Simulation summary

hexagonal Ti6SnSb2 (P-62m, #189) by PBEsol => E_form -0.4 eV per atom
AlB2-type TaB2 by PBEsol => density of electronic states g(E) within roughly 0.4 eV on either side of the Fermi level 0.326 states/eV per atom, orientationally averaged unscreened plasma frequency 9.196 eV, ħω_p,ab 9.091 eV, Drude plasma energy ħω_p along the c axis 9.405 eV, orientationally averaged ρλ figure of merit 5.736 10⁻¹⁶ Ω m², basal-plane resistivity scaling figure of merit (ρ0λ) 5.801 10⁻¹⁶ Ω m²
hexagonal ordered Si0.5Sn0.5 (P6_3mc, #186), biaxially strained by +2% in the (0001) plane by r2SCANh => volume 28 Å³/atom
cubic HfTaF6 (Fm-3m, #225) by vdW-DF3-opt2 (remark: doubtful: a missing or small moment may come from starting with too little spin, or none) => E_form -2.9 eV per atom
orthorhombic Cd2Zn3S2Se3 (Imm2, #44) by PBEsol (remark: doubtful) => mean electronic dielectric constant ε∞ 7.173, orientationally averaged refractive index in the long-wavelength limit 2.678
hexagonal ordered Ge0.5Si0.5C (P-6m2, #187) by revPBE0 => calculated bandgap 2.9 eV
monoclinic HgPb2I3Cl (Cm, #8) by MACE-MPA-0 (machine-learned potential) => E_form -0.8 eV per atom
tetragonal FeCo2Sn4 (I4/mmm, #139) by MACE-MPA-0 (machine-learned potential) => lowest zone-center optical phonon frequency (negative if imaginary) -57.18 cm⁻¹
hexagonal TiCoSi (P-62m, #189) by LDA (remark: doubtful: it includes the strain energy of another functional's geometry) => E_form -0.9 eV per atom
tetragonal Mg2HgZnSe4 (P-4m2, #115) by optB88-vdW => directional harmonic mean hole mass ⟨1/mh*⟩⁻¹ 0.347 m₀
tetragonal Ti2TaZrN4 (I4/mmm, #139) by r²SCAN => calculated bandgap 0.0 eV
hexagonal Pd2Ge (P-62m) by OFR2 => density of electronic states g(E) within roughly 0.2 eV on either side of the Fermi level 0.248 states/eV per atom
In3PAsSb (P3m1) by r²SCAN => stiffness matrix element C44 23.60 GPa, VRH Poisson's ratio 0.294, empirical-model Hv 3.923 GPa, polycrystalline longitudinal elastic wave velocity vl 4.089 km/s, isotropic aggregate VS 2.208 km/s, θD^el 236.9 K
trigonal B3PAsSb (P3m1, #156), [0001] axis strained uniaxially by +1.6% by r²SCAN => lattice parameter a 3.436 Å, unit cell dimension c 8.594 Å, density ρ 4.914 g/cm^3, avg. NN distance rNN 2.059 Å, distance from antimony to the closest atom in its first coordination shell 2.177 Å, first-shell Sb bond distance (max.) 2.316 Å
La3YRh4 (Cm) by PBEsol => polycrystalline longitudinal elastic wave velocity vl 3.726 km/s, isotropic aggregate VS 1.606 km/s, θD^el 192.7 K
tetragonal Ba3Ga2O6 (I4/mmm, #139) by MACE-MPA-0 (machine-learned potential) => lowest zone-center optical phonon frequency (negative if imaginary) 63.24 cm⁻¹
Mo3Cu (P2/m) by r2SCAN+SOC (remark: doubtful: it includes the strain energy of another functional's geometry) => E_form 0.2 eV per atom
Nb (Im-3m), -0.75% uniaxial strain along [001] by HSE03+SOC => calculated bandgap 0.0 eV; vs experiment: unstrained Nb (Im-3m): band gap = 0 eV (a metal, no gap)
trigonal HgB2C8N8 (P-3m1, #164), biaxially strained by +3% in the (0001) plane by r2SCAN+D3(BJ) => E_strain 3.833 meV per atom, mean in-plane stress (negative in compression) 1.244 GPa
SrPd2Ga3 (P6/mmm) by r²SCAN => volume 19 Å³/atom
BaSrH2N2 (Amm2) by PBEsol => max. Γ phonon freq. (computed cell) 3181 cm⁻¹, E_mix (ref. SrHN and BaHN, both Cmcm) 21.84 meV per atom
orthorhombic CsIn3Br4 (Cmmm, #65) by MACE-MPA-0 (machine-learned potential) => volume 41 Å³/atom
trigonal LaCu2InO4 (P-3m1, #164), biaxially strained by +1.5% in the (0001) plane by OFR2 => volume 16 Å³/atom
monoclinic Au2AgCuIn2 (C2, #5) by r²SCAN => E_form -0.1 eV per atom
tetragonal MgZrZn (P4/nmm, #129) by SCAN => density of electronic states g(E) within roughly 0.2 eV on either side of the Fermi level 0.546 states/eV per atom
orthorhombic K2PdF3Br (Amm2, #38) by PBEsol => bulk modulus 22 GPa
cubic GaN, uniaxially strained by +3% along [111], zero transverse strain by GFN1-xTB (tight binding) => E_strain 6.575 meV per atom, applied uniaxial stress (σ > 0 for tension) 5.263 GPa
tetragonal MgGeN2 (I-42d, #122) by r²SCAN => directional harmonic mean hole mass ⟨1/mh*⟩⁻¹ 0.590 m₀
orthorhombic BiN2F5 (Immm, #71) by DSH+SOC => calculated bandgap 7.9 eV
AuAsTe4 (C2/m) by r2SCAN+SOC => density of electronic states g(E) within roughly 0.2 eV on either side of the Fermi level 0.484 states/eV per atom
monoclinic YNi3ZnAl (P2/m, #10) by r²SCAN => electron-phonon resistivity at 300 K 14 uOhm cm
tetragonal Mg6AuAg (I4/mmm, #139) by MN12-L => density of electronic states g(E) within roughly 0.2 eV on either side of the Fermi level 0.313 states/eV per atom